Calculated properties

| crystal | space group | case | theory | remark | result |
|---|---|---|---|---|---|
| As6S5 | P1, triclinic | treated as non-magnetic | r²SCAN+rVV10 | - | density 3.58 g cm⁻³; cohesive energy of the solid 3.19 eV per atom |
| Ba2ZrTiO6 | Fm-3m | - | DD-r²SCANH with spin-orbit coupling | - | E_g^dir − E_g (DD-r2SCANH) 0.00 eV |
| Rh2HoP2 | I4/mmm, tetragonal | - | r2SCAN meta-GGA | - | density 9.40 g cm⁻³; energy relative to the most stable decomposition products 61 meV atom⁻¹; N(E_F) 0.41 per eV per atom |
| TiO | P-62m, hexagonal | - | r2SCAN meta-GGA | - | bulk modulus 234 GPa |
| Ag2Li7As3 | Cc, monoclinic | H_i center | the study of a defect in HSE06 (with r²SCAN+rVV10's lattice and size correction) | - | donor ionisation energy E_C − E_D calculated with HSE06 1.18 eV; E_A − E_VBM of the defect (HSE06) 0.11 eV; depth of the deepest CTL from the closest band edge (HSE06 hybrid functional) 0.11 eV; HSE06 formation energy of H_i⁺ at the VBM (H2 gas reference) 1.58 eV |
| La12CuNi5O24 | P-1 | - | r²SCAN+U | the magnetic order is undecided | magnetization M 0.02 μ_B/atom |
| V3TaTe2 | C2/m, monoclinic | - | DFT (PBEsol) | - | formation enthalpy -0.20 eV per atom |
| Au2Pt | P-3m1, trigonal | - | r²SCAN+rVV10 | - | magnetization M 0.00 μ_B/atom |